Computed values

Crystal & System & Theory & Remark & Work function [eV] \\
\hline
Mg$_3$Sc & (111)-oriented film, ~8 Å thick, outermost Mg replaced by Pt & revPBE & - & 3.54 \\
GeBiSbTe₄ & As(Te) defect (next to 3 Bi and 3 Sb) in a sheet, As doping level: 25% & PBE & doubtful & 5.13 \\